an adatom of Na on free-standing monolayer InSe by dielectric-dependent range-separated hybrid r2SCAN (remark: a shallow level, mostly set by the cell's size; depends on the cell's size; such values missed their lab check) => transition level ε(0/+) measured from the VBM 2.45 eV, transition level ε(0/+) measured down from the CBM 0.73 eV, (+1/0) charge transition level relative to the vacuum level -4.50 eV
SiO2 on 3C-SiC(001), mean line of the regular Si atoms inside the amorphous SiO2 in a stack by r2SCAN ΔSCF on HSE06 geometries (remark: one small model of the interface; the frozen core made Si's shifts 12% too large in test molecules; includes this model's interface dipole) => core-level Si 2p binding-energy shift (relative to the mean line inside the 3C-SiC) 2.56 eV
reaction MnH(CO)2(g) + e⁻ → MnH(CO)(g) + CO⁺(g) + 2e⁻ by B2GP-PLYP-D3(BJ)//ωB97X-D3(BJ) (remark: not checked against measurements; a ground state's spin is unsure; spin-contaminated) => thermodynamic threshold energy at 0 K 14.69 eV
reaction of aqueous HF with GeH(SiH3)(OH)-H (a cluster model of SiGe) that breaks the Ge-H bond, 3 additional explicit water molecules, 1 M etchant, associative mechanism by DLPNO-CCSD(T)/CBS//B3LYP-D4 plus ωB97M-V/SMD solvation (remark: this method missed its lab check; ωB97M-V's barriers for Ge and SiGe are far above those from measured etch rates) => Gibbs free energy of activation ΔG‡ at 25 °C for the greatest climb from the reactants or any previously reached minimum 147.9 kJ mol⁻¹, decadic logarithm of the Eyring–Polanyi rate per bond in s⁻¹ at 25 °C with etchant at 1 mol dm⁻³ -13.1
an O vacancy near the interface of amorphous SiO2 on amorphous InGaZnO4 (model 2), 1.8 Å into the amorphous SiO2 from interface 1, total charge 0, reaction: Si-Si + HF → Si-F + H-Si by RPBE + transition-state theory with a kT/h prefactor (remark: one path at one site in one model; may include a change elsewhere in the stack; the reactants have a lower arrangement; not checked against measurements) => common logarithm of the forward rate coefficient in s⁻¹, with zero-point correction, at 125 °C 0.0, common logarithm of the forward rate coefficient in s⁻¹, with zero-point correction, at 400 °C 5.5
gaseous YO(OH), name: hydroxooxoyttrium by r2SCAN-D4//ωB97X-D3(BJ) (remark: not checked against measurements) => IP_vert 8.52 eV, adiabatic ionization potential 8.00 eV, electron affinity (vertical) 0.93 eV, adiabatic electron affinity 1.02 eV, E(neutral) − E(anion) at the anion's equilibrium geometry 1.06 eV
gaseous LuI3, name: lutetium triiodide by binary-encounter-Bethe (BEB) theory on Hartree-Fock orbitals with an ωB97M-V threshold (remark: not checked against measurements; Hartree-Fock's electronic state may differ from DFT's) => total electron ionization cross section at 70 eV 18.5 Å², total electron ionization cross section at 100 eV 17.1 Å², total electron ionization cross section at 200 eV 12.8 Å², total electron ionization cross section at 500 eV 7.38 Å², total electron ionization cross section at 1000 eV 4.56 Å²
amorphous Si3N4 with 4.3 NH2 and 4.3 NH per nm², MoO2Cl2 adsorbed on a full inhibitor layer of methanesulfonic acid (bound by MeSO3H + NH2* → CH3SO3* + NH3; 3.4 per nm²), 1.16 nm² cell, gas at 10 Pa by transition-state theory on optB88-vdW//r2SCAN+rVV10 (remark: not checked against measurements; one patch of a glass that a learned potential made; the slab has a lower form; with estimated vibrations) => log₁₀ of the equilibrium fractional surface coverage of the undissociated molecule at 400 °C, reactions excluded -7.6